LDA predicts that a (100)-oriented film of YPd$_2$Ga (~7 Å thick, outermost Ga replaced by Al) has a computed band gap of 0.00 eV.
r2SCAN+SOC predicts that CaSb (space group #194) has a volume of 32.6 Å³/atom.
PBEsol gives a neutral aluminum monovacancy (site 2 of 2) in ordered Ga$_{0.4}$Al$_{0.6}$As (space group #5) (40 atoms/cell) (remark: doubtful: the moment doesn't fit the electron count, so bands are partly filled on this k-mesh) a net spin moment of the cell of 0.732 μB and a largest spin moment on one atom of 0.061 μB.
r2SCAN predicts that Sr2GeAsSb (space group P-1) has a formation energy of -0.90 eV/atom.
r2SCAN predicts that a neutral aluminum monovacancy (next to 8 Al and 4 Ta) in Ta$_2$CuAl$_5$ (space group #123) (32 atoms/cell) has a mean outward shift of the defect site's first shell of neighbours of -0.018 Å and a largest shift of a host atom of 0.037 Å.
r2SCAN gives Mn$_3$Rh$_2$Pt (space group #164) a transverse speed of sound in a polycrystal of 2.762 km/s and an elastic Debye temperature of 379.1 K.
PBEsol gives germanium substituting for arsenic in LaPdAs (space group #194) (on 1 of 8 sublattice sites) a substitution energy of 0.85 eV.
SOGGA predicts that the (010) surface of Mg5Rh6Si (space group Cmmm) (19.3 Å film) (remark: doubtful: it includes the strain energy of another functional's geometry) has a surface energy of 1.73 J/m2.
LDA gives silicon substituting for carbon (next to 3 Hf and 3 Ta) in V$_2$HfTa$_2$C$_5$ (space group #160) (on 1 of 20 sublattice sites) (remark: doubtful: it includes the strain energy of another functional's geometry) a substitution energy of 4.17 eV.
BEEF-vdW gives a neutral Co vacancy (site 3 of 3) in V2Co3NiSi6 (space group R3m) (36-atom cell, from the pure elements) (remark: doubtful: it includes the strain energy of another functional's geometry) a formation energy of 1.79 eV.
r2SCAN gives Ca$_2$Pd$_2$Ga(100) (space group #15) (19.1 Å thick film) a computed band gap of 0.00 eV.
HSE06 gives Ba$_2$Rh(110) (space group #136) (10.1 Å thick film) a work function of 2.07 eV.
r2SCAN predicts that La$_3$Au$_2$As$_4$(010) (space group #12) (8.4 Å thick film) has a work function of 4.05 eV.
optB88-vdW gives substitutional tungsten in fcc Pd (on 1 of 27 sublattice sites) a substitution energy of -1.43 eV.
PBEsol gives LaZn$_3$Si(100) (space group #107) (4.2 Å thick film) a surface energy of 1.33 J/m2.
PBEsol+DMFT predicts that arsenic substituting for oxygen (site 2 of 7) in triclinic Mg$_2$V$_2$O$_7$ (x_As = 7.14%) has a largest lasting moment of a d shell in the paramagnet of 0.993 μB and a largest instantaneous moment of a d shell of 1.618 μB.
HSE06 gives RuAsSe(100) (space group #14) (11.2 Å thick film) an electron affinity of 4.73 eV.
rigid-ion Morse (force field) predicts that BaSrTiSnO6 (space group F-43m) has a shear modulus (Hill average) of 90.58 GPa, a Young's modulus (Hill average) of 228.6 GPa, a highest zone-centre vibration of the computed cell of 832.7 cm⁻¹, a Poisson's ratio (Hill average) of 0.262, a longitudinal speed of sound in a polycrystal of 6.734 km/s and a transverse speed of sound in a polycrystal of 3.825 km/s.
PBEsol predicts that Hf$_4$FePt (space group #124) has a volume of 18.5 Å³/atom.
PET-OMat-S (machine-learned potential) predicts that V$_3$WC$_4$ (space group #42) has a formation energy of -0.22 eV/atom.
PBEsol predicts that selenium substituting for sulfur in Ti$_5$S$_4$ (space group #87) (on 1 of 12 sublattice sites) has a density of states within about 0.4 eV of the Fermi level of 0.730 states/eV per atom.
PET-OMat-S (machine-learned potential) predicts that Ti$_2$VGe$_2$(101) (space group #127) (7.7 Å thick film) has a surface energy of 1.98 J/m2.
r2SCAN predicts that TaNb$_2$O$_6$(001) (space group #136) (4.4 Å thick film) has a density of states within about 0.2 eV of the Fermi level of 0.562 states/eV per atom.
r2SCAN+SOC predicts that the (110) surface of Pt8Ga (space group I4/mmm) (11.7 Å film) (remark: doubtful: it includes the strain energy of another functional's geometry) has a surface energy of 1.99 J/m2.
PBEsol predicts that UAu$_2$Al$_2$(110) (space group #67) (8.5 Å thick film) (remark: not the ground state) has a mean distance to the nearest neighbour of 2.637 Å, a distance between the film's outermost nuclei of 6.934 Å and a shortest distance between two atoms of 2.452 Å.
r2SCAN predicts that ordered Hf$_{0.75}$Ti$_{0.25}$P(11-20) (space group #156) (7.2 Å thick film) has a mean distance to the nearest neighbour of 2.463 Å, a distance between the film's outermost nuclei of 5.952 Å and a shortest distance between two atoms of 2.340 Å.
LDA predicts that Tl$_5$BiTe$_4$ (space group #12) (remark: doubtful: the gap is so narrow that the bands may be inverted) has a hole mass (harmonic mean over directions) of 0.266 m_e.
r2SCAN+SOC gives Hf3Ru4In (space group C2/m) a density of states within about 0.4 eV of the Fermi level of 0.466 states/eV per atom.
PBEsol predicts that Pd$_5$AuCu$_2$ (space group #139) has a density of states within about 0.4 eV of the Fermi level of 0.892 states/eV per atom.
MACE-MPA-0 (machine-learned potential) gives LaSc3Al4O12 (space group Im-3m) a highest zone-centre vibration of the computed cell of 814.8 cm⁻¹.
PBEsol gives Zn$_7$S$_3$TeSe$_3$ (space group #8) an electron effective mass of 0.11 m_e.
r2SCAN predicts that ScVB$_4$ (space group #191) has a formation energy of -0.89 eV/atom.